ML NbOCl₂ (structure type: NbOI₂), +4% in-plane biaxial strain, relaxed starting from a polar phase
functional: LDA
remark: not checked against measurements
lattice constant along the metal-oxygen chain axis: 3.974 Å
lattice constant along the halogen-bridged axis: 6.854 Å
thickness between its outer atomic planes: 3.77 Å
metal dimerization (long minus short metal-metal distance across the halogen bridges): 0.869 Å
in-plane 2D polarization: 208 pC/m
effective charge of a metal atom over its polar displacement: 9.0 e

ML NbOBr₂ (structure type: NbOI₂), at +4% strain along the halogen-bridged axis with the other axis held, relaxed from a polar start
functional: GGA-PBEsol
remark: not checked against measurements
lattice constant along the metal-oxygen chain axis: 3.864 Å
lattice constant along the halogen-bridged axis: 7.244 Å
thickness between its outer atomic planes: 4.11 Å
metal dimerization (long minus short metal-metal distance across the halogen bridges): 1.058 Å
in-plane 2D polarization: 112 pC/m
effective charge of a metal atom over its polar displacement: 10.2 e